Calculated properties

r2SCAN meta-GGA run on LaPd5Au2 in I4/mmm finished: minimum Pd–Au interatomic distance = 2.79 angstrom, minimum La–Pd interatomic distance = 2.94 angstrom, NN Pd–Pd separation = 2.94 angstrom
r2SCAN meta-GGA run on Au2CaSi2 in I4/mmm finished: NN Si–Si separation = 2.31 angstrom, minimum Au–Si interatomic distance = 2.55 angstrom, minimum Ca–Si interatomic distance = 3.28 angstrom
r2SCAN meta-GGA run on CdH6K2Os in P-3m1 finished: minimum Os–H interatomic distance = 1.72 angstrom, minimum Cd–H interatomic distance = 2.27 angstrom, minimum K–H interatomic distance = 2.71 angstrom
r2SCAN meta-GGA run on BeHgS2 in Cm finished: minimum Be–S interatomic distance = 2.08 angstrom, minimum Hg–S interatomic distance = 2.51 angstrom
r2SCAN meta-GGA run on C2Nb4SnZn in P-6m2 finished: minimum Nb–C interatomic distance = 2.17 angstrom, minimum Nb–Zn interatomic distance = 2.86 angstrom, minimum Nb–Sn interatomic distance = 2.97 angstrom
r²SCAN+rVV10 run on C13H10ClNO2 in P-1 finished: minimum C–Cl interatomic distance = 1.74 angstrom
r2SCAN meta-GGA run on InNb3Ta in C2/m finished: NN Nb–Nb separation = 2.73 angstrom, minimum Ta–Nb interatomic distance = 2.74 angstrom, NN In–In separation = 2.88 angstrom
r2SCAN meta-GGA run on CaLi2S4Zr in P2/m finished: minimum Zr–S interatomic distance = 2.55 angstrom, minimum Li–S interatomic distance = 2.61 angstrom, minimum Ca–S interatomic distance = 2.75 angstrom
r2SCAN meta-GGA run on Li2Pd2ScSn2Y in P-4m2 finished: minimum Li–Sc interatomic distance = 2.81 angstrom, minimum Li–Sn interatomic distance = 2.81 angstrom, minimum Pd–Sn interatomic distance = 2.81 angstrom, minimum Sc–Pd interatomic distance = 2.81 angstrom, minimum Y–Pd interatomic distance = 2.92 angstrom
r²SCAN+U run on CoO7Rb2V2 in P-421m finished: minimum V–O interatomic distance = 1.65 angstrom, minimum Co–O interatomic distance = 1.96 angstrom, minimum Rb–O interatomic distance = 2.84 angstrom
r2SCAN meta-GGA run on Cr3Se5Tl in C2/m finished: minimum Cr–Se interatomic distance = 2.49 angstrom, minimum Tl–Se interatomic distance = 3.28 angstrom
r2SCAN meta-GGA run on In5PtY in P4/mmm finished: minimum Pt–In interatomic distance = 2.79 angstrom, NN In–In separation = 3.03 angstrom, minimum Y–In interatomic distance = 3.22 angstrom
r2SCAN meta-GGA run on MgNi12Ga3 in P4/mmm finished: minimum Ni–Ga interatomic distance = 2.49 angstrom, NN Ni–Ni separation = 2.49 angstrom, minimum Mg–Ni interatomic distance = 2.52 angstrom
r²SCAN+U run on Fe2O16P4Pb3 in P21/c finished: minimum P–O interatomic distance = 1.52 angstrom, minimum Fe–O interatomic distance = 1.99 angstrom, minimum Pb–O interatomic distance = 2.39 angstrom
r²SCAN+rVV10 run on AsCu3Te4 in I-42m finished: minimum Cu–Te interatomic distance = 2.52 angstrom, minimum As–Te interatomic distance = 2.68 angstrom
r2SCAN meta-GGA run on La4ScGa5 in P4/mmm finished: NN Ga–Ga separation = 2.83 angstrom, minimum Sc–Ga interatomic distance = 2.94 angstrom, minimum La–Ga interatomic distance = 3.23 angstrom
r2SCAN meta-GGA run on Pd14AgSb in P4/mmm finished: NN Pd–Pd separation = 2.77 angstrom, minimum Pd–Sb interatomic distance = 2.79 angstrom, minimum Pd–Ag interatomic distance = 2.80 angstrom
r²SCAN+rVV10 run on Hg2ITe in Ima2 finished: minimum Hg–Te interatomic distance = 2.71 angstrom, minimum Hg–I interatomic distance = 3.27 angstrom
r2SCAN meta-GGA run on UCm6O12 in R-3 finished: minimum U–O interatomic distance = 2.10 angstrom, minimum Cm–O interatomic distance = 2.30 angstrom
r²SCAN+rVV10 run on I6RbTa in F-43m finished: minimum Ta–I interatomic distance = 2.75 angstrom, minimum Rb–I interatomic distance = 4.00 angstrom
r2SCAN meta-GGA run on Sr2MgHfS5 in Cmc21 finished: minimum Mg–S interatomic distance = 2.37 angstrom, minimum Hf–S interatomic distance = 2.48 angstrom, minimum Sr–S interatomic distance = 2.92 angstrom
r²SCAN+rVV10 run on Br5Cs2OPa in I4mm finished: minimum Pa–O interatomic distance = 1.83 angstrom, minimum Pa–Br interatomic distance = 2.78 angstrom, minimum Cs–Br interatomic distance = 3.81 angstrom
r2SCAN meta-GGA run on LiNaSe3Zr in P21/m finished: minimum Li–Se interatomic distance = 2.56 angstrom, minimum Zr–Se interatomic distance = 2.58 angstrom, minimum Na–Se interatomic distance = 2.90 angstrom
r2SCAN meta-GGA run on Hf4N2PZn in P-6m2 finished: minimum Hf–N interatomic distance = 2.24 angstrom, minimum Hf–P interatomic distance = 2.60 angstrom, minimum Hf–Zn interatomic distance = 2.90 angstrom
r²SCAN+rVV10 run on Mg3GeI8 in R-3m finished: minimum Mg–I interatomic distance = 2.93 angstrom, minimum Ge–I interatomic distance = 2.98 angstrom
r2SCAN meta-GGA run on B4Mn3W3 in Amm2 finished: NN B–B separation = 1.80 angstrom, minimum Mn–B interatomic distance = 2.23 angstrom, minimum W–B interatomic distance = 2.32 angstrom
r²SCAN+U+rVV10 run on Cl6KMgTi in C2/c finished: minimum Ti–Cl interatomic distance = 2.43 angstrom, minimum Mg–Cl interatomic distance = 2.47 angstrom, minimum K–Cl interatomic distance = 3.07 angstrom
r2SCAN meta-GGA run on CaLa3Al2 in Pmc21 finished: minimum La–Al interatomic distance = 3.15 angstrom, minimum Ca–Al interatomic distance = 3.43 angstrom
r²SCAN+rVV10 run on Rb3Tb3NpS8 in R-3m finished: minimum Np–S interatomic distance = 2.71 angstrom, minimum Tb–S interatomic distance = 2.76 angstrom, minimum Rb–S interatomic distance = 3.32 angstrom
r2SCAN meta-GGA run on Cu2AsO4 in I41/amd finished: minimum As–O interatomic distance = 1.71 angstrom, minimum Cu–O interatomic distance = 2.00 angstrom
r2SCAN meta-GGA run on PbCuScS3 in Cmcm finished: minimum Cu–S interatomic distance = 2.28 angstrom, minimum Sc–S interatomic distance = 2.61 angstrom, minimum Pb–S interatomic distance = 2.98 angstrom
r2SCAN meta-GGA run on Ti5SiB2 in I4/mcm finished: NN B–B separation = 1.88 angstrom, minimum Ti–B interatomic distance = 2.35 angstrom, minimum Ti–Si interatomic distance = 2.62 angstrom